[r²SCAN] PbVO3 (P4mm), +1.5% biaxial strain in the (001) plane (remark: doubtful): mean electron effective mass = 3.45 m_e